First-principles data

harmonic transition-state theory on rev-vdW-DF2 run on the reaction SiBr3I* → SiBr3* + I* on Si-terminated tetragonal MoSi2(112) (remark: this method missed its lab check on barriers) finished: 300 °C reverse rate constant per site at unit coverages, log10(k/s⁻¹) = -1.4, log10 of the probability of reaction per surface impingement from the gas at 300 °C = 0.0